crystal, symmetry, system, functional, fraction of antisite defects at 1000 K (ML potential cluster expansion) [%], ordering energy from an MLIP-based cluster expansion [meV/atom]
orthorhombic Tl3PtPd2, #65, pair: Pd Pt, "PET-MAD, in a cluster expansion on structures that the potential relaxed and DFT didn't", 66.7, 1
tetragonal Au2Mg2Ba, #139, pair: Au Mg, "PET-MAD, in a cluster expansion on structures that the potential relaxed and DFT didn't", 0.0, 203